Y3Pd7Au2 (R-3m, No. 166)
functional: DFT-r2SCAN
formation energy from the elements: -0.73 eV/atom

KBi3O4Cl2 (Amm2, No. 38)
functional: DFT-r2SCAN
formation energy from the elements: -1.53 eV/atom

BiCoPtO6 (P-31c, No. 163)
functional: r2SCAN+U
Re εr at 633 nm wavelength: 2.1
optical dielectric constant (imaginary part, 633 nm): 2.9

YIn2GeTe4 (P2/m)
functional: r2SCAN+rVV10
Re εr at 633 nm wavelength: 14
optical dielectric constant (imaginary part, 633 nm): 24

lanthanum arsenate (I41/amd, No. 141)
functional: DFT-r2SCAN
formation energy from the elements: -2.59 eV/atom
expt.: LaAsO4 (P21/c): formation enthalpy = -1556.9 kJ/mol, or -2.6894 eV/atom (298 K)

SrZn2In2 (I4/mmm, No. 139)
functional: DFT-r2SCAN
R(450 nm): 57 %
R(550 nm): 57 %
R(633 nm): 61 %
R(650 nm): 61 %

monazite-type strontium chromate
functional: DFT-r2SCAN
stiffness coefficient c11: 132 GPa
stiffness coefficient c12: 29.5 GPa
stiffness coefficient c13: 33.0 GPa
stiffness coefficient c22: 125 GPa
stiffness coefficient c23: 36.6 GPa
stiffness coefficient c33: 103 GPa

TiVZn (P21/m, No. 11)
functional: DFT-r2SCAN
net magnetization: 0.00 μ_B/atom

LaAgZn2Al (Imm2)
functional: DFT-r2SCAN
imaginary part of the dielectric constant due to interband transitions at 0.5 eV: 70
imaginary part of the dielectric constant due to interband transitions at 0.75 eV: 45
imaginary part of the dielectric constant due to interband transitions at 1 eV: 36
imaginary part of the dielectric constant due to interband transitions at 1.25 eV: 22
imaginary part of the dielectric constant due to interband transitions at 1.5 eV: 20
imaginary part of the dielectric constant due to interband transitions at 2 eV: 15

ZrAl2Si (I-4m2, No. 119)
functional: DFT-r2SCAN
formation energy from the elements: -0.46 eV/atom

Sr2Pt4Zn3Sb (P-4m2, No. 115)
functional: DFT-r2SCAN
Vzz at the Sr nucleus: 1.56 ×10²¹ V/m²
strontium electric field gradient (EFG) asymmetry parameter: 0.17
size of the Sr NMR quadrupolar coupling CQ: 11.5 MHz
frequency of the uppermost Sr NQR line: 1.91 MHz
Vzz at the Sb nucleus: -4.51 ×10²¹ V/m²
antimony electric field gradient (EFG) asymmetry parameter: 0.00

Sr2Zn3Ga5 (P-4m2, No. 115)
functional: DFT-r2SCAN
average QTAIM atomic volume of Sr: 19.1 Å³
average QTAIM atomic volume of Zn: 19.6 Å³
average QTAIM atomic volume of Ga: 21.3 Å³